DFT results

With r2SCAN+rVV10, we obtain for the B(Te) defect in 2H-MoTe2 (space group No. 194) a net atomic charge of B from Bader analysis, defect charge state 0 of -0.51 e and a net atomic charge of B from Bader analysis, defect charge state -1 of -0.50 e. With r2SCAN+rVV10, we obtain for Lu,Ta-codoped polar orthorhombic HfO2 (Pca2₁) with 12.5% Lu and 12.5% Ta on the cation sites (unstressed, disorder represented by a single Hf24Lu4Ta4O64 quasirandom cell) a mean atomic charge of Lu from Bader analysis of 2.22 e, a mean atomic charge of Hf from Bader analysis of 2.73 e, a mean atomic charge of Ta from Bader analysis of 3.04 e and a mean atomic charge of O from Bader analysis of -1.35 e.